Computed values

ordered K2Hg0.75Cd0.25Te [Pm-3m, #221]; r²SCAN+rVV10; B_0: 19 GPa
type-I clathrate Ba4Au3Ge20; r²SCAN+rVV10; B_0: 69 GPa
NbFe2Ni8Ga5 [P4/mmm, #123]; r2SCAN meta-GGA; B_0: 184 GPa
TiNb10VB24 [P-3m1, #164]; r2SCAN meta-GGA; B_0: 283 GPa
ordered MgSiAs0.5P1.5 [C2, #5]; r2SCAN meta-GGA; B_0: 75 GPa
Y5Nb2O12 [C2/m, #12]; r2SCAN meta-GGA; B_0: 161 GPa
Sc6Ti20WC26 [R-3m, #166]; r2SCAN meta-GGA; B_0: 232 GPa
Li3CaYSiN4 [C2/m, #12]; r2SCAN meta-GGA; B_0: 109 GPa
KNaHgTe [F-43m]; r²SCAN+rVV10; B_0: 21 GPa
Mn4NiBi4 [P-1]; r2SCAN meta-GGA; B_0: 45 GPa
HfFeSb [F-43m]; r2SCAN meta-GGA; B_0: 127 GPa
Tl3In2AlSe6 [I4/mcm, #140]; r²SCAN+rVV10; B_0: 33 GPa
Zn2AsI [I-42d, #122]; r²SCAN+rVV10; B_0: 43 GPa
LuTe3 [P-1, #2]; r²SCAN+rVV10; B_0: 27 GPa
TiWC2 [R-3m]; r2SCAN meta-GGA; B_0: 324 GPa
Zn24Se6S17 [Pm]; r2SCAN meta-GGA; B_0: 71 GPa